DFT results

Mn3WN4 in P-43m; r2SCAN; stabilisation energy of the lowest-energy order found (collinear or non-collinear) with respect to the candidate's own magnetic order: 34.0 meV per magnetic atom; energy gain of noncollinear order at fixed geometry: 23.8 meV per magnetic atom; angle between the closest noncollinear magnetic moments: 135 deg; noncollinear (NCL) energy gain ΔE vs. the lowest collinear (CL) state: 15.3 meV per magnetic atom; E(lowest coplanar or collinear) − E(noncoplanar): 0.0 meV per magnetic atom; stabilization energy of the lowest collinear or noncollinear state relative to the ferromagnet: 414 meV per magnetic atom
Sn3Rh3Fe2Ti2Hf in Imm2, no. 44; r2SCAN; density: 9.54 g/cm³; E_hull (compound itself excluded from the hull): 28 meV/atom; E_coh per atom: 5.22 eV/atom; DOS(EF): 0.55 per eV per atom
CaGe2Bi2 in P2_1/m, no. 11; r2SCAN; average volume per atom: 28.6 Å³ per atom
strontium cobalt ruthenium oxide Sr4Co3RuO12 in P2/m, no. 10; r²SCAN+U; density: 5.78 g/cm³; E_hull (compound itself excluded from the hull): 24 meV/atom; DOS(EF): 0.24 per eV per atom
tantalum manganese carbide Ta4MnC5 in R-3m, no. 166; r2SCAN; shear modulus: 200 GPa; elastic modulus: 487 GPa
hafnium boride Hf3B in P4_2/n, no. 86; r2SCAN; formation energy: -0.24 eV/atom
Rb3AsSe4 in Pnma, no. 62, (010) facet; r2SCAN; surface energy γ: 0.20 J/m^2
potassium vanadium oxide K3VO4 in I-42m, no. 121; G0W0 with the Bethe-Salpeter equation (from r²SCAN); lowest direct exciton energy (G0W0+BSE): 3.94 eV; computed excitonic binding energy entering the optical bandgap: 2.95 eV
alpha-MnMoO4-type VCrO4 in C2/m, no. 12; r²SCAN+U; formation energy: -2.35 eV/atom
europium tantalum sulfide EuTa2S6 in Pbcn, no. 60; r2SCAN; density: 5.88 g/cm³; E_hull (compound itself excluded from the hull): 50 meV/atom; E_coh per atom: 5.34 eV/atom
tantalum niobium antimonide TaNbSb2 in C2/m, no. 12; r²SCAN+rVV10; formation energy: -0.24 eV/atom
nickel molybdenum oxide Ni2Mo3O8 in P6_3mc, no. 186; HSE06; formation energy: -1.80 eV/atom
intermetallic NbWCo2 in Pbcm, no. 57; r2SCAN (remark: the magnetic order is undecided); maximum local moment m_max: 2.02 Bohr magnetons; μ_0M_s: 0.76 T; absolute DOS spin polarization at EF: 18 %; energy by which FM order is favored over the best competing order: 0.0 meV per magnetic atom
Ge2WSe7 in P2, no. 3; r²SCAN+rVV10; formation energy: -0.33 eV/atom
yttrium tantalum sulfide Y2TaS5 in P-3, no. 147; r²SCAN+rVV10; formation energy: -1.92 eV/atom
lithium manganese telluride LiMnTe2 in Pbcn, no. 60; r2SCAN; average volume per atom: 23.5 Å³ per atom
intermetallic Th2Fe2In in Cmmm, no. 65, transition: Néel; r²SCAN linear response; linear-response MFA antiferromagnetic transition temperature T_N: 1444 K
ZrSeS in P3m1; r²SCANh; average volume per atom: 25.4 Å³ per atom
AlSi2C2N in P6_3mc, no. 186; HSE06; computed bandgap: 3.85 eV
CoMnBO5 in P-1; r²SCAN+U; density: 5.05 g/cm³; E_hull (compound itself excluded from the hull): 99 meV/atom
nickel phosphide Ni3P2 in P-3m1, no. 164; the learned potential PET-OMATPES, at its own relaxed structure and not DFT's; mean atomic volume of the MLFF-optimized structure: 12.88 Å³ per atom; MLIP formation energy (MLIP-relaxed structures): -0.430 eV/atom; energy relative to competing phases from a machine-learning potential at its own optimized geometries: 77 meV/atom
ZrScThP2ON in R3m, no. 160; r2SCAN; total magnetic moment per atom: 0.00 μB per atom
Cu6InP3 in P4/nmm; r²SCAN+rVV10; average volume per atom: 14.4 Å³ per atom
molybdenum manganese aluminum arsenide MoMn3AlAs4 in Cm, no. 8; r²SCAN+rVV10; average volume per atom: 17.6 Å³ per atom